According to r2SCAN with HSE06 band edges, the Mg vacancy (V$_{\mathrm{Mg}}$) in MgSrP$_{3}$O$_{2}$N$_{5}$ [P2$_{1}$/c, no. 14] (remark: further charges may be stable) has a PL FWHM (300 K, electron capture, initial charge -1) of 0.71 eV. At the r2SCAN with HSE06 band edges level, a substitutional Co impurity at the Ga site (Co$_{\mathrm{Ga}}$) in GaAg$_{2}$BO$_{4}$ [I-4, no. 82] (remark: further charges may be stable) shows a PL FWHM (300 K, electron capture, initial charge +1) of 0.45 eV.